Computed values

PBEsol on rescaled r²SCAN geometries predicts that an unsupported (010) film with a thickness of 2.25 nm, made of orthorhombic TiSi$_2$ (titanium disilicide) (No. 63) ([100] transport at 300 K, 16 atomic layers, two Si-terminated surfaces with an as-cut outer Si–Ti interlayer distance of 1.99 Å) (remark: not checked against measurements) has a ballistic conductance per width of 13.0 G₀/nm, a ballistic conductance per cross-sectional area of 0.448 ×10¹⁵ S/m², a ratio to the bulk's ballistic conductance per area of 1.18 and a ratio to the bulk's conductivity (at the same constant relaxation time) of 1.11. r²SCAN on HSE06 geometries gives La on Zr's site next to La on Zr's site in ZrSiO4 (I41/amd) (charge +2, spin 2, about C2 symmetry, nucleus: La with 8 O at 2.30 to 2.73 Å, part of the defect, 4.85 Å from the atom with the most spin, mean of 2 alike) (remark: the defect's images may have set the spin's place) a net spin on the atom (in its Voronoi cell) of 0.013 electrons. PBE0-D3(BJ) on r²SCAN+rVV10 geometries predicts that the reaction Hf-O + CH3OH → Hf-OCH3 + H-O of one molecule with one Hf-O bond in HfSiO$_4$ (amorphous) (single site chosen for a low-energy product: bond length 1.87 Å, Hf under attack with 6 O neighbors, departing O with 2 Hf neighbors and a bond angle of 149°) (remark: a learned potential made the glass; the attacked bond doesn't fully break) has a calculated gap of the cell at Γ (at the transition state) of 6.57 eV and a calculated gap of the cell at Γ (in the product) of 6.66 eV. r2SCAN meta-GGA predicts that diffusion of boron in bulk copper (remark: this method missed its lab check) has an activation energy including any defect formation of 0.96 eV. r2SCAN meta-GGA gives the 10 non-hydroxyl O atoms (those within 4 Å of the defect) at interstitial H (charge -1; as a hydroxyl; nearest metals Zn at 2.6 Å, Zn at 2.7 Å, Zn at 2.9 Å, Ga at 3.0 Å and In at 3.2 Å) in amorphous In-Ga-Zn oxide (In:Ga:Zn = 1:3:6) (remark: not checked against measurements; a learned potential made the glass; it may ionize in a larger cell; metals trap two of the electrons, and in HSE06 such forms are almost never as stable as charge +1; without the cell's charged background, about 0.2 eV higher per unit of positive charge) a mean initial-state O 1s binding-energy shift (relative to the same atoms without the defect) of 0.06 eV. RPBE on r²SCAN geometries gives the recoil ejection of GeH2SiF3 from the surface of H-terminated Si$_{0.5}$Ge$_{0.5}$(100)-(2×1) (one H per dimer atom) after addition of 4.9 HF per nm² (1.22 nm² cell, 0 K, initial velocity along the outward normal given to the whole GeH$_2$SiF$_3$ unit, which is anchored by 1 Ge-Si bond and whose Ge sits 1.66 Å below the top atom) (remark: not checked against measurements) a frozen-atom removal energy (to take neutral GeH2SiF3 far away with every atom frozen) of 2.28 eV. transition-state theory on RPBE with r²SCAN+rVV10's prefactor predicts that one Cu adatom at the A step of Mg(0001), the step with a square microfacet (remark: the same calculation in r2SCAN+rVV10 missed its lab check on barriers; the adatom is metastable, as it's lower once it enters or rearranges the surface; the prefactor is assumed, and may be tenfold off; only a scale, as the barrier is under 3 kT) has a rate per path of descending the step by exchange (25 °C) of 6.9e+11 s⁻¹, a rate per path of descending the step by exchange (100 °C) of 7.7e+11 s⁻¹, a rate per path of descending the step by exchange (250 °C) of 8.7e+11 s⁻¹ and a rate per path of descending the step by exchange (400 °C) of 9.3e+11 s⁻¹. r2SCAN meta-GGA gives a Zn atom (bonded to 4 O; 3.04 Å from the defect) at interstitial H (charge -1; as H on metal; nearest metals In at 2.0 Å, In at 2.0 Å, Zn at 2.6 Å, Zn at 3.0 Å and Ga at 3.2 Å) in In-Ga-Zn oxide (amorphous, 5:1:3 metal atomic ratio) (remark: not checked against measurements; a learned potential made the glass; usually not the lowest form at this charge; without the cell's charged background, about 0.2 eV higher per unit of positive charge; with the core hole its sign may differ) an initial-state Zn 1s binding-energy shift (relative to its element's mean in the defect-free film) of 0.22 eV and an initial-state Zn 1s binding-energy shift (relative to the same atom without the defect) of 0.07 eV. RPBE//rev-vdW-DF2 predicts that adsorbed CN on Al/Ru-terminated RuAl(110) (remark: the same calculation in rev-vdW-DF2 missed its lab check) has a formation energy (against CH4(g), NH3(g) and H2(g)) of 2.37 eV. r²SCAN+rVV10 predicts that the ligand transfer F* + BCl3 → Cl* + BFCl2, which hands Cl to a top In atom (originally bonded to 6 F; already with 2 Cl in place of as many F) on InF$_3$(01$\bar{1}$2) surface (surface unit cell of 1.17 nm²) (remark: not checked against measurements) has an adsorption energy before reaction (negative if bound) of -1.55 eV. PBEsol on r²SCAN+rVV10 geometries predicts that a freestanding (001)-oriented Hf$_{0.5}$Zr$_{0.5}$O$_2$ thin film 6 cation layers thick, cut from the ferroelectric orthorhombic Pca2_1 phase (polar axis c, Hf and Zr in alternate planes, 1×2 cell, with 2 × (OH⁻ added on the positive face and H⁺ added on the negative face), doped with 1 N for O and 1 F for O per 53 Å² cell, dopants in the outermost cation layer at the polarization's negative face) (remark: not checked against measurements; sensitive to the arrangement of H) has a change on doping in the vacuum-level step (polarization's positive face minus polarization's negative face) of -0.83 eV. LAK on r²SCAN geometries gives a Zn atom (bonded to 4 O; 3.72 Å from the defect) (the lower in coupling of 2 such) at an O vacancy (charge +2; the missing O was bonded to 2 In and 2 Zn; nearest metals In at 2.3 Å, In at 2.6 Å, Zn at 2.7 Å, Zn at 3.0 Å and Zn at 3.1 Å) in In-Ga-Zn oxide (amorphous, 2:1:3 metal atomic ratio) (remark: such values missed their lab check; a learned potential made the glass) a quadrupole coupling C_Q of ⁶⁷Zn of -23.7 MHz.